Crystal & Space group & observed & Functional & Spin moment of Ni [μB] \\
\hline
millerite (NiS) & R3m, No. 160 & NiS (nickel arsenide structure, P63/mmc): ordered moment = 1.7 μB (for Ni, low-temperature antiferromagnetic phase) & MS2 & 0.89 \\